Within DFT (PBEsol), PrMnTiSn2 [I-4m2] (remark: doubtful) is found to have a mean density of states in a window of roughly ±0.2 eV centred on EF of 1.982 states/eV per atom, a spin polarization P close to the Fermi level of 53.52 % and a largest local magnetic moment (spin contribution) of 2.904 μB.
PbAu2Ag [Cmc21] (-2.25% equibiaxial strain in (100)) was studied in DFT (r2SCAN) (remark: doubtful), where its mean density of states in a window of roughly ±0.2 eV centred on EF equals 0.379 states/eV per atom.